Calculated properties

- oxygen vacancy in amorphous In–Ga–Zn–O (In:Ga:Zn = 1:4:1), 174-atom cell, configuration 5: r2SCAN + transition-state theory (remark: a learned potential made the glass; not checked against measurements) log10 D (cm²/s) at 100 °C, q = +2 -19.1, log10 D (cm²/s) at 200 °C, q = +2 -15.5, log10 D (cm²/s) at 300 °C, q = +2 -13.2, log10 D (cm²/s) at 400 °C, q = +2 -11.5
- O-covered Ir(111) (0.25 ML, fcc sites, 2×2), C atom (in C4H10AlO; bonded to H, O and 2 C) of reacted AlMe2(OiPr) (split into C4H10AlO (on Ir and O) and CH3 (on O)), adsorbed at a surface density of 0.98 × 10¹⁴ per cm²: r2SCAN on r2SCAN+rVV10 geometries (remark: other products may be lower) ground-state partial charge on C from Bader analysis 0.52 e, atoms-in-molecules (AIM) charge on C with the core vacancy present and its charge counted -0.57 e, core-hole-induced increase in the adsorbate's Bader electron count (overestimates CT) 0.43
- bare Cu(111) slab, tetrakis(tert-butoxo)hafnium adsorbed on a full inhibitor layer of butylphosphonic acid (bound by BuPO3H2 → PC4H10O3* + ½ H2; 5.4 per nm²), less one molecule per cell,, 1.48 nm² periodic slab, gas held at 10 Pa: transition-state theory on rev-vdW-DF2//r2SCAN+rVV10 (remark: not checked against measurements; the reference layer relaxed to a lower form; with estimated vibrations) log10 of the equilibrium fractional coverage by the intact molecule at 250 °C, ignoring reactions -11.5
- a-Al2O3 (7.2 OH/nm²), reaction [C2H3O2]* + Ru(EtCp)2 → EtCp* + [C2H3O2]Ru(EtCp)* (Ru(EtCp)2 = bis(ethylcyclopentadienyl)ruthenium) at a full inhibitor layer of acetic acid (bound by AcOH + OH* → C2H3O2* + H2O; 5.4 per nm²), less one molecule per cell,, 1.11 nm² periodic slab, gas held at 10 Pa: transition-state theory on HSE06-D3(BJ)//r2SCAN+rVV10 (remark: not checked against measurements; from a constrained structure, not a true saddle; one patch of a glass that a learned potential made; the reference layer relaxed to a lower form; the slab has a lower form; with estimated vibrations) log k (base 10, k in s⁻¹) for the surface reaction from the adsorbed state at 250 °C -31.4
- monoclinic O2Zr [P21/c, No. 14], Pt(Zr) center, at the chemical-potential limit giving the lowest formation energy, Δμ(Pt) = 0 eV, Δμ(Zr) = -9.04 eV (elemental references): r2SCAN with HSE06 band edges (remark: not checked against measurements) ΔEf(q = +2) with the Fermi energy at the VBM 0.02 eV, ΔEf(q = +1) with the Fermi energy at the VBM 0.42 eV, ΔEf(q = 0) with the Fermi energy at the VBM 1.46 eV, ΔEf(q = -1) with the Fermi energy at the VBM 4.84 eV, ΔEf(q = -2) with the Fermi energy at the VBM 7.33 eV, ΔEf(q = -3) with the Fermi energy at the VBM 12.24 eV
- CF3⁺ + HOCO + 2e⁻ channel in electron ionization of gas-phase CF3COOH, parent molecule: trifluoroacetic acid: ωB97M-V//ωB97X-D3(BJ) thermochemical onset at 0 K 12.84 eV
- m-HfO2, Co(i) center, spin-polarized, total moment 1 μB at charge state +2 and 2 μB at charge state +1: r2SCAN + one-dimensional multiphonon theory with HSE06 coupling (remark: a lower electronic state was found; from an extrapolated curve; other routes probably dominate; such values missed their lab check badly, and real capture can be far faster) electron capture cross section by direct multiphonon emission at 300 K for the defect in charge state +2 6.9e-21 cm²
- wurtzite GaN, Al(Ga)-v(Ga) pair, charge 0, spin 3/2, about Cs symmetry, nucleus: Al with 4 N at 1.87 to 1.91 Å, part of the defect, 4.7 Å from the atom with the most spin: DFT-HSE06 (remark: the isotropic part lacks core polarization) ²⁷Al isotropic hyperfine coupling constant -7.41 MHz, axial hyperfine coupling constant b of ²⁷Al with A∥ = a + 2b 0.37 MHz
- aqueous cleavage of the As-O bond of As(OH)2-OAs(OH)2 (a cluster model of the native oxide of a III-V compound of As) by HF2⁻, adduct-free direct pathway, 1 M etchant, 3 added explicit waters: ωB97M-V/SMD//B3LYP-D4 (remark: this method missed its lab check) gas-phase electronic contribution to the activation free energy at 25 °C -107.2 kJ/mol, continuum solvation contribution to the Gibbs energy of activation at 25 °C 108.0 kJ/mol, zero-point component ΔE_ZPE of the Gibbs activation energy at 25 °C 3.8 kJ/mol, thermal enthalpy part of the Gibbs energy barrier at 25 °C 0.5 kJ/mol, entropy term (-TΔS) of the free energy barrier at 25 °C 53.7 kJ/mol
- [LaF6]3- in aqueous media, octahedral coordination, spin singlet: ωB97M-V/SMD//B3LYP-D4 with no outer waters E_HOMO -10.897 eV, orbital energy of the possibly diffuse LUMO 0.838 eV, gas-to-solution transfer energy (continuum solvent model) -1724.6 kJ/mol, electric dipole moment with respect to the center of mass 0.05 D
- bare Ru(0001), reaction SiMe3Cl → SiC2H6* + CH3* + Cl* (SiMe3Cl = chlorotrimethylsilane), 1.01 nm² cell, gas at 10 Pa: transition-state theory on r2SCAN+rVV10 (remark: this method missed its lab check on sticking probabilities; other bonds change too; with estimated vibrations) log10 of net reaction events per site per second at 150 °C, disregarding competing reactions 2.7, log10 of net reaction events per site per second at 250 °C, disregarding competing reactions 2.2, log10 of net reaction events per site per second at 350 °C, disregarding competing reactions 2.0, log10 of net reaction events per site per second at 450 °C, disregarding competing reactions 1.8
- gaseous Co(HCOO)(CO)2: PW6B95-D3(BJ)//ωB97X-D3(BJ) (remark: the singlet is spin-contaminated, so the true gap may be twice this) ES − ET 21.9 kJ/mol
- adsorbed Rh(CO) on Rh(111) with preadsorbed O at 7.9 atoms/nm², supercell area of 1.01 nm²: RPBE//rev-vdW-DF2 (remark: the same calculation in rev-vdW-DF2 missed its lab check on clean surfaces; the layer rearranges into a higher form than its reference, and a lower one may exist; the search may have missed a lower arrangement of the layer) ΔE_form (ref. Rh(s), CH4(g), H2O(g), H2(g)) 3.23 eV, adsorption energy penalty vs. the clean surface (positive = weaker binding) 0.98 eV
- amorphous InGaZnO4 of low density (5.53 g/cm³), O atom (bonded to 2 Ga and 1 Zn; 2.73 Å from the defect) at interstitial H (charge -1; as H on metal; nearest metals Ga at 1.5 Å, Ga at 2.5 Å, Ga at 2.6 Å, Zn at 3.2 Å and Ga at 3.4 Å): LAK on r2SCAN geometries (remark: such values missed their lab check; a learned potential made the glass; usually not the lowest form at this charge; includes a lasting rearrangement of the glass) nuclear quadrupole coupling constant C_Q of ¹⁷O 4.86 MHz
- interstitial O in amorphous In-Zn oxide (In:Zn = 5:1), charge 0, as a peroxide ion, with O bonded to In at 2.19 Å, In at 2.20 Å, In at 2.64 Å, and O bonded to In at 2.13 Å, In at 2.29 Å: DFT-r2SCAN (remark: a learned potential made the glass) r(O–O) 1.469 Å, ω_max of the defect (harmonic, host fixed) 877 cm⁻¹, mean Bader charge on those oxygen atoms -0.70 e
- O vacancy in a stack of amorphous Al2O3 sandwiched between W(110) electrodes, with an excess of 6.2 O per nm², N = 8.8×10¹³ cm⁻², a-Al2O3 site coordinated to 3 Al, 3.8 Å from the electrode's outermost plane at interface 1: DFT-HSE06 (remark: one site in one model; only metastable here) smallest Al-Al separation across the vacancy 3.12 Å
- wurtzite-structure AlN containing 4.17 at.% calcium and 2.08 at.% vanadium relative to total cations, fully relaxed, single Al45Ca2VN48 SQS, single domain: DFT-r2SCAN (remark: the same calculation in r2SCAN+rVV10 missed its lab check) 33 component of the piezoelectric strain tensor d 5.9 pm/V, 31 component of the piezoelectric strain tensor d -2.4 pm/V, 15 component of the piezoelectric strain tensor d -2.6 pm/V, d33,f (clamped film, along c) 4.34 pm/V
- gas-phase reaction GeMe3(nPr) → GeMe3 + nPr: ωB97M-V//PBE0-D3(BJ) DH_298 (bond dissociation enthalpy) 322.4 kJ/mol, ΔG_rxn at 298 K and 1 bar 266 kJ/mol, ΔG_rxn at 500 K and 1 bar 226 kJ/mol, ΔG_rxn at 700 K and 1 bar 186 kJ/mol
- gaseous Sn(vinyl)4⁻, doublet, anion of: tetravinyltin: ωB97X-D3(BJ) (remark: the ion is at best metastable) distance from the Sn centre to the nearest ligand C atom 2.169 Å, longest Sn–C distance from the central atom to a ligand 2.247 Å, C-Sn-C bond angle (min.) 96 °, largest angle subtended at Sn by two C atoms 161 °
- AsGa [F-43m, No. 216], under (111)[11-2] shear, all other stress components relaxed: DFT-r2SCAN bond distance r_Ga–As (bond with the largest elongation, shear strain 17.5%) 2.482 Å, bond distance r_Ga–As (bond with the largest elongation, shear strain 21%) 2.492 Å, bond distance r_Ga–As (bond with the largest elongation, shear strain 24.5%) 2.504 Å, bond distance r_Ga–As (bond with the largest elongation, shear strain 28%) 2.515 Å, bond distance r_Ga–As (bond with the largest elongation, shear strain 31.5%) 2.525 Å, bond distance r_Ga–As (bond with the largest elongation, shear strain 35%) 2.536 Å
- wurtzite-structure GaN containing 16.7 at.% magnesium and 16.7 at.% zirconium relative to total cations, (0001) layer biaxially strained by 0%, one Ga32Mg8Zr8N48 quasirandom cell, no configurational averaging: DFT (LDA) (remark: the same calculation in r2SCAN+rVV10 missed its lab check) high-frequency dielectric constant perpendicular to the c axis 6.17, high-frequency dielectric constant parallel to the c axis 6.36
- H atom transfer from adsorbed CH2N to the Al-terminated θ-CuAl2(001) surface, leaving HCN*: optB88-vdW//rev-vdW-DF2 (remark: the same calculation in rev-vdW-DF2 missed its lab check; the surface itself rearranges) barrier height from the adsorbed reactant to the transition state 1.21 eV
- α-quartz O2Si, C(O)-Ga(Si) pair, spin-1/2 center with charge 0 and roughly C1 symmetry: DD-PBE0 on HSE06 geometries total spin population on the C atoms 0.78 electrons, total spin population on the Ga atoms 0.00 electrons, total spin population on the O atoms 0.18 electrons, total spin population on the Si atoms 0.04 electrons
- CF adsorbed on bare TiN(100), coverage 0.86 per nm², intact: vdW-DF2 (remark: at best metastable, as a reacted form is lower in r2SCAN+rVV10) min. d(C–Ti), adsorbate C to surface Ti 2.24 Å